Calculated properties

At the DFT-HSE06 level, thortveitite-type Mg2As2O7 shows a computed minimum direct band gap of 5.52 eV.
At the DFT-HSE06 level, 2H delafossite AuAlO2 shows a computed minimum direct band gap of 2.64 eV.
At the DFT-HSE06 level, Na2Mg3F8 (C2/m, No. 12) shows a computed minimum direct band gap of 9.30 eV.
According to r²SCAN+rVV10, RuTeSe (P213, No. 198) has a computed minimum direct band gap of 0.77 eV.
According to DFT-HSE06, ScIn3S6 (I41/amd, No. 141) has a computed minimum direct band gap of 1.90 eV and a computed electronic band gap E_g with SOC included of 1.81 eV.
According to DFT-HSE06, DySCl (P21/c, No. 14) (remark: 4f levels left out) has a computed minimum direct band gap of 3.75 eV and a computed electronic band gap E_g with SOC included of 3.64 eV.
According to DFT-HSE06, Hf2Ru3Sb2 (R3m) has a computed minimum direct band gap of 1.26 eV and a computed electronic band gap E_g with SOC included of 1.07 eV.
According to DFT-HSE06, LaGeSe3 (P21/c) has a computed minimum direct band gap of 2.51 eV and a computed electronic band gap E_g with SOC included of 2.25 eV.
At the DFT-HSE06 level, TeSe3O (P1, No. 1) shows a computed minimum direct band gap of 2.11 eV.
According to DFT-HSE06, Zr2ON2 (C2/m) has a computed minimum direct band gap of 3.15 eV and a computed electronic band gap E_g with SOC included of 2.89 eV.
According to DFT-HSE06, Ge3Si13 (P1) has a computed minimum direct band gap of 1.42 eV, a computed electronic band gap E_g with SOC included of 1.06 eV, a ρ_calc of 2.94 g/cc and an energy relative to competing phases of 8 meV per atom.
At the r²SCAN+rVV10 level, Hg2BeTe3 (Cmc21, No. 36) shows a computed minimum direct band gap of 0.79 eV.
At the DFT-HSE06 level, double perovskite La2MgTiO6 shows a computed minimum direct band gap of 5.01 eV, a ρ_calc of 6.10 g/cc and an energy relative to competing phases of -7 meV per atom.
At the HSEsol level, CaInI3 (Cmcm, No. 63) shows a computed minimum direct band gap of 3.58 eV, a ρ_calc of 4.65 g/cc and an energy relative to competing phases of 19 meV per atom.
At the r²SCAN+U+rVV10 level, dittmarite-type KMnPO4·H2O shows a computed minimum direct band gap of 4.08 eV.
At the DFT-HSE06 level, Pr2NBrCl2 (Ibam, No. 72) (remark: 4f levels left out) shows a computed minimum direct band gap of 4.24 eV and a computed electronic band gap E_g with SOC included of 4.06 eV.